Simulation summary

Ge3Si (R3m) / GFN1-xTB (tight binding) / lowest optical phonon at the zone centre (negative if imaginary): 57.32 cm⁻¹
tetragonal NbP (I4$_1$md), +1.6% biaxial strain in the (001) plane, other dimensions held / DFT-PBE / lowest optical phonon at the zone centre (negative if imaginary): 172.8 cm⁻¹
Sc3InN4 (R-3m) / DFT-PBEsol / lowest optical phonon at the zone centre (negative if imaginary): 109.4 cm⁻¹ / mean electronic relative permittivity: 10.03
trigonal MgZnO$_2$ (P3m1), +3% biaxial strain in the (0001) plane, other dimensions held / DFT-PBEsol / lowest optical phonon at the zone centre (negative if imaginary): 138.4 cm⁻¹ / mean electronic relative permittivity: 3.936 / long-wavelength refractive index (mean over directions): 1.984
tetragonal CoAl$_3$ (P4/mmm) / DFT-PBE / lowest optical phonon at the zone centre (negative if imaginary): 93.03 cm⁻¹
tetragonal Li$_2$SrGeS$_4$ (I$\bar{4}$2m) / DFT (LDA) / lowest optical phonon at the zone centre (negative if imaginary): 105.7 cm⁻¹ / mean electronic relative permittivity: 5.329 / long-wavelength refractive index (mean over directions): 2.308
trigonal S (P3$_1$21) / PET-OMat-S (machine-learned potential) / lowest optical phonon at the zone centre (negative if imaginary): 29.63 cm⁻¹
cubic Sr$_4$GeBr$_4$ (P$\bar{4}$3m) / PBE+D3(BJ) / lowest optical phonon at the zone centre (negative if imaginary): 35.50 cm⁻¹
AuSbTe2 (P3m1) / SevenNet-0 (machine-learned potential) / lowest optical phonon at the zone centre (negative if imaginary): 12.25 cm⁻¹
chalcopyrite AgGaTe$_2$ / DFT (LDA) / lowest optical phonon at the zone centre (negative if imaginary): 26.93 cm⁻¹
InGaAlSb3 (P3m1) / DFT-PBEsol / lowest optical phonon at the zone centre (negative if imaginary): 32.98 cm⁻¹
trigonal ZnSiN$_2$ (P3m1), +3.6% biaxial strain in the (0001) plane, other dimensions held / DFT-PBEsol / lowest optical phonon at the zone centre (negative if imaginary): 167.9 cm⁻¹
orthorhombic PdIrSi (Amm2) / PET-OMat-S (machine-learned potential) / lowest optical phonon at the zone centre (negative if imaginary): 55.65 cm⁻¹
VSnS$_4$, 2D sheet / CHGNet 0.3.0 (machine-learned potential) / lowest optical phonon at the zone centre (negative if imaginary): -114.1 cm⁻¹
L12 VPd$_3$ / SevenNet-l3i5 (machine-learned potential) (remark: not the ground state) / lowest optical phonon at the zone centre (negative if imaginary): 59.36 cm⁻¹
Zn2Ga2O5 (P63/mmc) / SevenNet-0 (machine-learned potential) / lowest optical phonon at the zone centre (negative if imaginary): 34.76 cm⁻¹
trigonal B$_3$As$_2$Sb (P3m1), -0.8% uniaxial strain along [0001] / DFT-PBEsol / lowest optical phonon at the zone centre (negative if imaginary): 97.19 cm⁻¹ / mean electronic relative permittivity: 10.49 / long-wavelength refractive index (mean over directions): 3.239
rutile (TiO$_2$), +2.25% biaxial strain in the (001) plane, other dimensions held / GFN1-xTB (tight binding) / lowest optical phonon at the zone centre (negative if imaginary): -191.7 cm⁻¹
InGaAl2P4 (P3m1), +3% biaxial strain in the (0001) plane, other dimensions held / DFT-PBEsol / lowest optical phonon at the zone centre (negative if imaginary): 53.77 cm⁻¹
WC-type MoC / PET-OMat-S (machine-learned potential) / lowest optical phonon at the zone centre (negative if imaginary): 547.0 cm⁻¹
tetragonal K$_2$TaBiO$_6$ (P4/mmm) / PET-MAD-S 1.6 (machine-learned potential) / lowest optical phonon at the zone centre (negative if imaginary): -155.3 cm⁻¹
AlB2-type YB$_2$ / DFT-PBE / lowest optical phonon at the zone centre (negative if imaginary): 353.2 cm⁻¹
CaSrTi2O6 (P4/mmm) / DFT-PBE / lowest optical phonon at the zone centre (negative if imaginary): -139.0 cm⁻¹ / mean electronic relative permittivity: 6.321 / long-wavelength refractive index (mean over directions): 2.514 / birefringence (extraordinary less ordinary index): 0.000
TiSnO4 (Cmmm) / DFT-PBEsol (remark: doubtful) / lowest optical phonon at the zone centre (negative if imaginary): -95.60 cm⁻¹